Calculated properties

EAM (force field) gives Ta2PdNi3Al2 (P3m1) a VRH shear modulus G of 22.43 GPa, a Young's modulus (Voigt–Reuss–Hill average) of 63.20 GPa, an elastic modulus C11 of 129.8 GPa, an elastic modulus C12 of 106.2 GPa, an elastic modulus C13 of 90.31 GPa and an elastic modulus C33 of 227.7 GPa.